Simulation summary

When orthorhombic Ta₂PdSi₂ [Immm] (same cell size and shape as Zr₂PdSi₂) is calculated with r2SCAN+SOC, the density of states within about 0.2 eV of the Fermi level is 0.257 states/eV per atom.